Compound  Case  Functional  Remark  Result
α-quartz SiO2(0001) with 9.7 geminal silanols per nm²  ordered monolayer of the aminosilane C16H37NSi (O-H* + R-SiMe2(NMe2) → O-SiMe2R* + HNMe2, R = dodecyl), 1.95 molecules per nm², 2 per cell  optB88-vdW on rev-vdW-DF2 geometries  not checked against measurements  per-molecule reaction energy ΔEr (from the uncoated surface and gaseous reactant, ΔEr < 0 favorable) -1.82 eV
pristine Cu(111)  ordered monolayer of the carboxylic acid C12H25NO2 (R-COOH → RCOO* + ½ H2, R = 11-aminoundecyl), 4.55 molecules per nm², 1 per cell  BEEF-vdW on rev-vdW-DF2 geometries  not checked against measurements  per-molecule reaction energy ΔEr (from the uncoated surface and gaseous reactant, ΔEr < 0 favorable) -1.22 eV; substrate workfunction (WF) before SAM deposition 4.98 eV
pristine Co(0001)  ordered monolayer of the alcohol C4H10O (R-OH → RO* + ½ H2, R = butyl), 5.44 molecules per nm², 2 per cell  BEEF-vdW on rev-vdW-DF2 geometries  not checked against measurements  per-molecule reaction energy ΔEr (from the uncoated surface and gaseous reactant, ΔEr < 0 favorable) -0.51 eV; substrate workfunction (WF) before SAM deposition 5.14 eV
clean anatase TiO₂(101) surface  ordered monolayer of the thiol C8H18S (R-SH → RS* + H*, R = octyl, H* on a surface anion), 2.58 molecules per nm², 1 per cell  optB88-vdW on rev-vdW-DF2 geometries  not checked against measurements; protons moved, so the layer isn't quite the equation's product  per-molecule reaction energy ΔEr (from the uncoated surface and gaseous reactant, ΔEr < 0 favorable) -1.72 eV
clean (001) surface of monoclinic WO₃  ordered monolayer of the carboxylic acid C19H38O2 (R-COOH → RCOO* + H*, R = octadecyl, H* on a surface anion), 1.84 molecules per nm², 1 per cell  optB88-vdW on rev-vdW-DF2 geometries  not checked against measurements; protons moved, so the layer isn't quite the equation's product  per-molecule reaction energy ΔEr (from the uncoated surface and gaseous reactant, ΔEr < 0 favorable) -3.34 eV
bare Ag(111)  ordered monolayer of the thiol C12H26S (R-SH → RS* + ½ H2, R = dodecyl), 3.97 molecules per nm², 2 per cell  optB88-vdW on rev-vdW-DF2 geometries  not checked against measurements; without the metal adatoms that real thiolates bind  per-molecule reaction energy ΔEr (from the uncoated surface and gaseous reactant, ΔEr < 0 favorable) -2.05 eV
bare monoclinic HfO2(001)  ordered monolayer of the carboxylic acid C5H10O2 (R-COOH → RCOO* + H*, R = butyl, H* on a surface anion), 2.53 molecules per nm², 2 per cell  BEEF-vdW on rev-vdW-DF2 geometries  not checked against measurements; includes a rearrangement of the surface  per-molecule reaction energy ΔEr (from the uncoated surface and gaseous reactant, ΔEr < 0 favorable) -2.28 eV
(2×1)-reconstructed Si(100) surface with each dimer atom capped by a single H  ordered monolayer of the alkene C10H20 (Si-H* + R-CH=CH2 → Si-CH2CH2R*, R = octyl), 3.38 molecules per nm², 2 per cell  rev-vdW-DF2  not checked against measurements  per-molecule reaction energy ΔEr (from the uncoated surface and gaseous reactant, ΔEr < 0 favorable) -2.04 eV; SAM formation energy per area vs the unfunctionalized surface and gas-phase precursor (favorable when negative) -6.9 eV/nm²
bare α-Al₂O₃(0001) slab  ordered monolayer of the carboxylic acid C9H18O2 (R-COOH → RCOO* + H*, R = octyl, H* on a surface anion), 3.41 molecules per nm², 2 per cell  r2SCAN+rVV10 on rev-vdW-DF2 geometries  not checked against measurements  per-molecule reaction energy ΔEr (from the uncoated surface and gaseous reactant, ΔEr < 0 favorable) -2.94 eV
pristine Mo(110)  ordered monolayer of the phosphonic acid C18H39O3P (R-PO(OH)2 → RPO3* + H2, R = octadecyl), 4.09 molecules per nm², 2 per cell  optB88-vdW on rev-vdW-DF2 geometries  not checked against measurements  per-molecule reaction energy ΔEr (from the uncoated surface and gaseous reactant, ΔEr < 0 favorable) -5.44 eV
clean (111) facet of Cu₂O  ordered monolayer of the carboxylic acid C12H24O3 (R-COOH → RCOO* + H*, R = 11-hydroxyundecyl, H* on a surface anion), 3.23 molecules per nm², 1 per cell  rev-vdW-DF2  not checked against measurements; a non-stoichiometric surface may be more stable; protons moved, so the layer isn't quite the equation's product; includes a rearrangement of the surface  per-molecule reaction energy ΔEr (from the uncoated surface and gaseous reactant, ΔEr < 0 favorable) -2.42 eV; SAM formation energy per area vs the unfunctionalized surface and gas-phase precursor (favorable when negative) -7.8 eV/nm²
clean (1̄11) surface of monoclinic ZrO₂  ordered monolayer of the phosphonic acid C10H6F17O3P (R-PO(OH)2 → RPO3H* + H*, R = 1H,1H,2H,2H-perfluorodecyl, H* on a surface anion), 2.25 molecules per nm², 1 per cell  r2SCAN+rVV10 on rev-vdW-DF2 geometries  not checked against measurements; protons moved, so the layer isn't quite the equation's product  per-molecule reaction energy ΔEr (from the uncoated surface and gaseous reactant, ΔEr < 0 favorable) -4.56 eV
pristine W(110)  ordered monolayer of the thiol C10H5F17S (R-SH → RS* + ½ H2, R = 1H,1H,2H,2H-perfluorodecyl), 2.83 molecules per nm², 1 per cell  r2SCAN+rVV10 on rev-vdW-DF2 geometries  not checked against measurements  per-molecule reaction energy ΔEr (from the uncoated surface and gaseous reactant, ΔEr < 0 favorable) -3.37 eV; substrate workfunction (WF) before SAM deposition 5.03 eV
bare Au(111)  ordered monolayer of the alkyne C20H38 (R-C≡CH → RCC* + ½ H2, R = octadecyl), 3.92 molecules per nm², 2 per cell  r2SCAN+rVV10 on rev-vdW-DF2 geometries  not checked against measurements; without the herringbone reconstruction  per-molecule reaction energy ΔEr (from the uncoated surface and gaseous reactant, ΔEr < 0 favorable) -1.39 eV; substrate workfunction (WF) before SAM deposition 5.30 eV
β-Si₃N₄(0001) terminated with 6.0 OH nm⁻² and 6.0 NH nm⁻²  ordered monolayer of the silanetriol C11H26O4Si (O-H* + R-Si(OH)3 → O-Si(OH)2R* + H2O, R = 11-hydroxyundecyl), 2 molecules per nm², 1 per cell  BEEF-vdW on rev-vdW-DF2 geometries  not checked against measurements; the silanes aren't cross-linked  per-molecule reaction energy ΔEr (from the uncoated surface and gaseous reactant, ΔEr < 0 favorable) -1.38 eV
pristine Ru(0001)  ordered monolayer of the alcohol C12H26O (R-OH → RO* + ½ H2, R = dodecyl), 5.29 molecules per nm², 1 per cell  optB88-vdW on rev-vdW-DF2 geometries  not checked against measurements  per-molecule reaction energy ΔEr (from the uncoated surface and gaseous reactant, ΔEr < 0 favorable) -2.06 eV